Calculated properties

Q: What does HSE12s give for trigonal Ta10Ga6N (space group P-31m) (remark: doubtful: the average over energy may be far from the value at the Fermi level itself, and can even change the other way)?
A: The DOS within ~0.4 eV of E_F is 0.317 states/eV per atom.

Task: estimate the DFT (PBEsol) result for orthorhombic V3Cu2 (space group Fmmm) (remark: doubtful: it relaxed to a cell whose proportions differ from the given one's by over 8%).
Answer: DOS within ~0.4 eV of E_F 0.759 states/eV per atom

Q: What does OFR2 give for Pt2CuIn (space group I4/mmm)?
A: The DOS within ~0.4 eV of E_F is 0.296 states/eV per atom.

Task: estimate the r2SCAN meta-GGA result for a neutral N interstitial in TiVGe (space group I4/mmm) (30-atom cell).
Answer: DOS within ~0.4 eV of E_F 0.497 states/eV per atom